{"formula": "Hf5Ti2N8", "sg": "Immm", "case": "interstitial He", "xc": "r²SCAN", "He–host binding energy for a single guest atom [eV]": -0.75, "change in cell volume induced by one extra helium atom [Å³]": 1.5, "ΔM_tot of the cell on adding one He atom [μ_B]": 0.00}